Calculations on AlMnNiPd [P4mm] with DFT-PBE yield a bulk modulus of 146 GPa.